Computed values

| crystal | symmetry | theory | remark | bulk modulus B [GPa] | experiment |
|---|---|---|---|---|---|
| rock salt InP | Fm$\bar{3}$m | DFT-PBEsol | - | 87 | bulk modulus = 130 GPa (NaCl, high-pressure phase, extrapolated to zero pressure, ADXD) |
| cubic Cr$_2$P | Fm$\bar{3}$m | DFT-r2SCAN | doubtful | 113 | - |
| trigonal ordered CdSe$_{0.5}$Te$_{0.5}$ | P3m1 | PET-MAD-S 1.6+D3(BJ) (machine-learned potential) | - | 43 | - |
| SrHOI | C2/m | DFT-PBEsol | - | 25 | - |